DFT results

reaction Cu(CH3C(O)CHC(CH2)O)(P(CH3)3)* → Cu(P(CH3)3)* + CH3C(O)CHC(CH2)O* on Al/Cu-terminated η2-CuAl(001) (axes b < c < a)
functional: optB88-vdW//rev-vdW-DF2
remark: the same calculation in rev-vdW-DF2 missed its lab check; a bond is so stretched that an adsorbate may be little more than its pieces
activation barrier from the adsorbed reactant: 0.12 eV

dissociation of adsorbed CH3I into adsorbed CH3 and I on Si/Ti-terminated C54 TiSi2(131) (a < b < c setting)
functional: rev-vdW-DF2
remark: this method missed its lab check
activation barrier from the adsorbed reactant: 0.35 eV
energy of the transition state relative to the gas-phase reactant: -0.74 eV

reaction HfCp2* → Hf(Cp)* + (Cp)* on Si-terminated HfSi(210) (axes b < c < a)
functional: optB88-vdW//rev-vdW-DF2
remark: the same calculation in rev-vdW-DF2 missed its lab check; DFT didn't follow the whole path
activation barrier from the adsorbed reactant: 0.59 eV

CH3OH* → CH2OH* + H* on Rh(211) precovered with 9.4 CO/nm², 1.07 nm² of surface per periodic cell
functional: RPBE//rev-vdW-DF2
remark: the barrier may be far too high, as the path may not begin at the reactant's lowest pose; the reactant is unbound in this method, so this means little
activation barrier from the adsorbed reactant: 1.10 eV

AlH3(N(CH3)3)* → AlH2(N(CH3)3)* + H* on Ru(0001) precovered with 9.8 O per nm², 1.02 nm² of surface per periodic cell
functional: RPBE//rev-vdW-DF2
remark: it may split as it lands; the layer rearranges into a higher form than its reference, and a lower one may exist
activation barrier from the adsorbed reactant: 0.51 eV

SiH3CH3* → SiH2CH3* + H* on Ni/Si-terminated NiSi(111) with 1.3 iPr-amd per nm², 1.54 nm² cell, iPr-amd: N,N'-diisopropylacetamidinate
functional: optB88-vdW//rev-vdW-DF2
remark: the same calculation in rev-vdW-DF2 missed its lab check on clean surfaces' barriers; an adsorbed state may be short-lived; only an estimate, as no saddle converged
activation barrier from the adsorbed reactant: 0.41 eV

N2O* → NO* + N* on Ir(111) with 2.5 Me-amd per nm², 1.61 nm² cell, Me-amd: N,N'-dimethylacetamidinate
functional: r²SCAN+rVV10//rev-vdW-DF2
remark: the same calculation in rev-vdW-DF2 missed its lab check on clean surfaces' barriers; the barrier may be too high, as the path starts above the reactants' lowest state
activation barrier from the adsorbed reactant: 0.67 eV
reverse activation barrier from the separately adsorbed products: 1.84 eV
energy of the transition state relative to the gas-phase reactant: -0.57 eV

SiCl4* → SiCl3* + Cl* elementary reaction on Si-terminated PtSi ((011) facet, axes b < a < c) with an Pt precoverage of 10.1 per nm², 1.58 nm² of surface per periodic cell
functional: optB88-vdW//rev-vdW-DF2
remark: the same calculation in rev-vdW-DF2 missed its lab check on clean surfaces' barriers
activation barrier from the adsorbed reactant: 0.29 eV
energy of the transition state relative to the gas-phase reactant: -0.45 eV

elementary step Si3H8(ads) → SiH3SiH2(ads) + SiH3(ads) on MnP-structured RhSi(011) (cell axes b < a < c) terminated by Si, at Si precoverage of 12.6 nm⁻², 1.58 nm² of surface per periodic cell
functional: RPBE//rev-vdW-DF2
remark: the search may have missed a lower arrangement of the layer; the reactant is unbound in this method, so this means little
activation barrier from the adsorbed reactant: 0.96 eV

reaction Zr(CH3)2(Cp)* → Zr(CH3)(Cp)* + CH3* on Al-terminated D023-ZrAl3(110)
functional: rev-vdW-DF2
remark: this method missed its lab check
activation barrier from the adsorbed reactant: 0.28 eV

splitting of surface-bound SiH3CH3 into adsorbed SiH2CH3 and one hydrogen adatom on the silicon-terminated (110) face of Mo3Si precovered with 7.4 bromine atoms per square nanometer, 1.35 nm² of surface per periodic cell
functional: rev-vdW-DF2
remark: this method missed its lab check on clean surfaces' barriers; the layer rearranges into a higher form than its reference, and a lower one may exist
activation barrier from the adsorbed reactant: 0.94 eV
reverse activation barrier from the separately adsorbed products: 0.66 eV
energy of the transition state relative to the gas-phase reactant: 0.71 eV

reaction Al(C2H5)3* → Al(C2H5)2* + C2H5* on Al-terminated γ-TiAl(110) precovered with 7.3 Br per nm², 1.37 nm² of surface per periodic cell
functional: r²SCAN+rVV10//rev-vdW-DF2
remark: the same calculation in rev-vdW-DF2 missed its lab check on clean surfaces' barriers; the surface itself rearranges; the layer has a lower arrangement that the search missed; the saddle has no imaginary mode on a rigid slab; may include a further rebuilding of the surface; the saddle is mainly another motion than the bond's breaking; the slab's lower magnetic state isn't used
activation barrier from the adsorbed reactant: 0.57 eV

the reaction Hf(CH3O)(CH3)* → Hf(CH3)* + CH3O* on Hf/N-terminated HfN(100)
functional: optB88-vdW//rev-vdW-DF2
remark: the same calculation in rev-vdW-DF2 missed its lab check
activation barrier from the adsorbed reactant: 1.64 eV

splitting of surface-bound TaCl5 into adsorbed TaCl4 and one chlorine adatom on the aluminum-terminated (110) face of Al3Ta precovered with 4.3 iodine atoms per square nanometer, 1.4 nm² of surface per periodic cell
functional: rev-vdW-DF2
remark: this method missed its lab check on clean surfaces' barriers
activation barrier from the adsorbed reactant: 0.56 eV

reaction AlH(CH3)2* → AlH(CH3)* + CH3* on Al-terminated RuAl(100) precovered with 2.5 acac per nm², 1.61 nm² cell, acac: acetylacetonate
functional: RPBE//rev-vdW-DF2
remark: the layer rearranges into a higher form than its reference, and a lower one may exist
activation barrier from the adsorbed reactant: 1.08 eV
reverse activation barrier from the separately adsorbed products: 1.77 eV
energy of the transition state relative to the gas-phase reactant: 0.59 eV

the reaction AlH3(N(CH3)3)* → AlH2(N(CH3)3)* + H* on Al/Ni-terminated NiAl(110) precovered with 3.0 (EtCp) per nm², 1.64 nm² cell
functional: rev-vdW-DF2
remark: this method missed its lab check on clean surfaces' barriers
activation barrier from the adsorbed reactant: 0.14 eV